Simulation summary

Task: estimate the r2SCAN result for niobium at the coincidence-lattice interface of molybdenum (110) with the nitrogen-terminated (0001) face of WC-type TaN (one solute atom per 1.05 nm², matched at 15:14 surface cells, rotated by 0.4°, TaN strained by 1.4% and -0.7%) (remark: not checked against measurements; an idealized interface, with no sites tried inside the TaN; the fracture surfaces are metastable).
Answer: free-surface segregation energy of a solute from a substitutional site in bulk Mo to the TaN fracture surface (negative if bound) -2.40 eV